We ran r2SCAN on Ho3Pd2Ga9 (space group Immm) and found that its shortest Ga–Ga bond length is 2.49 Å, its nearest-neighbour Pd–Ga distance is 2.58 Å, its nearest-neighbour Ho–Pd distance is 3.03 Å and its nearest-neighbour Ho–Ga distance is 3.05 Å.

We ran r2SCAN on orthorhombic CoPtCu (space group No. 59) and found that its E_form is -0.09 eV/atom.

When triclinic C12H4F4I2N2 (space group No. 2) is calculated with r2SCAN+rVV10 shifted to the HSE06 gap, the long-wavelength index of refraction is 1.84, the electronic dielectric constant is 3.38, the refractive index at a wavelength of 589 nm is 1.90, the zero-frequency electronic birefringence Δn(0) is 0.552, the birefringence Δn at 589 nm is 0.627 and the Abbe number is 19.

When monoclinic Th6C3N2H (space group No. 12) is calculated with r2SCAN, the small-sphere absorption in water over the 400–700 nm range is 20 μm²/μm³ and the small-sphere absorption in water over the 700–1350 nm range is 12 μm²/μm³.